DFT results

When GeSn3O8 (R3m) is calculated with MACE-MPA-0 (machine-learned potential), the volume is 27.7 Å³ per atom. When Cs2K3AgO2Te (P-4m2) is calculated with MACE-MPA-0 (machine-learned potential), the volume is 35.1 Å³ per atom.